Computed values

According to r²SCAN, Sc4Mn2Fe2Si3Ge (Pm, monoclinic) (4 + 4 superlattice) has a mean distance from Mn to its 4 nearest neighbours of 2.524 Å and a mean distance from Fe to its 4 nearest neighbours of 2.514 Å.